- SrNb₆O₁₆ (Amm2): r²SCAN EFG V_zz (Sr) 8.11 ×10²¹ V/m², EFG asymmetry parameter η at the Sr site 0.37, magnitude of e²qQ/h at the Sr site 59.8 MHz, highest NQR transition frequency for Sr 9.86 MHz